First-principles data

Within r²SCAN, an O atom (bonded to 3 Ga; 2.89 Å from the defect) at interstitial H (charge -1; as a hydroxyl; nearest metals Zn at 2.4 Å, Ga at 2.4 Å, Ga at 2.4 Å, Ga at 2.5 Å and Ga at 2.7 Å) in a-In–Ga–Zn–O with cation ratio In:Ga:Zn = 1:4:1 (remark: not checked against measurements; a learned potential made the glass; metals trap two of the electrons, and in HSE06 such forms are almost never as stable as charge +1; includes a lasting rearrangement of the glass; without the cell's charged background, about 0.2 eV higher per unit of positive charge; with the core hole its sign may differ) is found to have an initial-state ΔBE(O 1s) vs. the O mean in the defect-free film of -0.25 eV and an O 1s BE shift (initial state only, same atom, defective minus pristine) of -0.53 eV.
An O atom (bonded to 2 In and 2 Zn; 3.80 Å from the defect) at interstitial H (charge -1; as a hydroxyl; nearest metals In at 2.6 Å, In at 2.6 Å, In at 2.6 Å, Ga at 2.7 Å and Zn at 2.9 Å) in a-In–Ga–Zn–O with cation ratio In:Ga:Zn = 5:1:6 was studied in r²SCAN (remark: not checked against measurements; a learned potential made the glass; it may ionize in a larger cell; metals trap two of the electrons, and in HSE06 such forms are almost never as stable as charge +1; includes a lasting rearrangement of the glass; without the cell's charged background, about 0.2 eV higher per unit of positive charge; with the core hole its sign may differ), where its initial-state ΔBE(O 1s) vs. the O mean in the defect-free film equals -0.17 eV and its O 1s BE shift (initial state only, same atom, defective minus pristine) equals 0.10 eV.
An O atom (bonded to 3 In and 1 Zn; 3.13 Å from the defect) at an O vacancy (charge +2; the missing O was bonded to 4 In; nearest metals In at 2.0 Å, In at 2.2 Å, In at 2.3 Å, In at 2.3 Å and Ga at 3.4 Å) in a-In–Ga–Zn–O with cation ratio In:Ga:Zn = 10:1:1 was studied in r²SCAN (remark: not checked against measurements; a learned potential made the glass; without the cell's charged background, about 0.2 eV higher per unit of positive charge; with the core hole its sign may differ), where its initial-state ΔBE(O 1s) vs. the O mean in the defect-free film equals -0.41 eV and its O 1s BE shift (initial state only, same atom, defective minus pristine) equals -0.40 eV.
Within r²SCAN, an O atom (bonded to 3 Ga; 3.62 Å from the defect) at an O vacancy (charge 0; the missing O was bonded to 2 Ga and 1 Zn; nearest metals Ga at 1.3 Å, Zn at 1.8 Å, Ga at 2.4 Å, Ga at 2.9 Å and Zn at 3.5 Å) in amorphous GaZnO_x (Ga/Zn = 5/1) (remark: not checked against measurements; a learned potential made the glass; with the core hole its sign may differ) is found to have an initial-state ΔBE(O 1s) vs. the O mean in the defect-free film of -0.33 eV and an O 1s BE shift (initial state only, same atom, defective minus pristine) of 0.00 eV.